Ti4CoNiP2 (Pm) by r²SCAN -> mean atoms-in-molecules (AIM) basin volume for Ti 10.2 Å³, mean atoms-in-molecules (AIM) basin volume for Co 16.2 Å³, mean atoms-in-molecules (AIM) basin volume for Ni 16.2 Å³, mean atoms-in-molecules (AIM) basin volume for P 18.8 Å³
IrCaGeSi<sub>2</sub> (I4mm, No. 107) by r²SCAN -> computed bandgap 0.0 eV